{"compound": "SrC4O4", "space_group": "C2/c", "method": "r2SCAN, of the electrons alone, at long wavelengths", "refractive index": 1.733, "birefringence": 0.402}
{"compound": "Tc2ThSi2", "space_group": "I4/mmm", "method": "PBEsol, harmonic", "lowest optical phonon at Γ (negative if imaginary) by PBEsol [cm⁻¹]": 93, "highest phonon at Γ without the LO shift by PBEsol [cm⁻¹]": 386, "lowest phonon among the waves that double the cell (negative if imaginary) by PBEsol [cm⁻¹]": 59, "most imaginary phonon (negative, or 0 if there is none) by PBEsol [cm⁻¹]": 0, "top of the phonon spectrum by PBEsol [cm⁻¹]": 393, "mean phonon frequency by PBEsol [cm⁻¹]": 216}
{"compound": "rutile-type OsO2", "method": "phonons alone in PBEsol, at 300 K", "mean free path of electrons at 300 K [nm]": 6.8}
{"compound": "SnGeF4", "space_group": "P21", "method": "rev-vdW-DF2", "volume [Å³ per atom]": 17.2}
{"compound": "Be2SrGe2", "space_group": "I4/mmm", "method": "GGA-PBEsol", "net moment [μB per atom]": 0.00}
{"compound": "GaNaOSe", "space_group": "P63/m", "method": "the Wannier-Mott model (on r2SCAN's masses and permittivity)", "remark": "by the Wannier-Mott model", "calculated binding energy of the exciton that the optical gap counts [eV]": 0.37}
{"compound": "ScRhPdPb", "space_group": "I-4m2", "method": "GGA-PBEsol", "net moment [μB per atom]": 0.00}
{"compound": "AlThSiC2", "space_group": "P3m1", "system": "wavelength: 633, thickness: 10", "method": "r2SCAN, from the optical spectrum", "plasma energy of the free electrons [eV]": 4.81}